Computed values

We ran r2SCAN on r2SCAN+rVV10 geometries on substitutionally Nb-doped HfS2 (P-3m1, 4.17% of Hf sites, 6.2×10²⁰ cm⁻³) (bulk layered crystal, periodic array of neutral dopants, at the undoped r2SCAN+rVV10 lattice, site symmetry 2/m, no spin-orbit coupling) (remark: not checked against measurements; another form is close in energy, and other methods may prefer it) and found that its calculated mean E − E_VBM of the lowest majority-spin Nb d level in the gap is 0.77 eV, its calculated bottom of the lowest majority-spin Nb d level in the gap (above the valence band edge) is 0.71 eV, its calculated top of the lowest majority-spin niobium d state in the gap, referenced to the valence band top is 0.81 eV, its lowest majority-spin Nb-d gap level occupancy is 100 % and its share on Nb of the lowest majority-spin Nb d level in the gap is 59 %.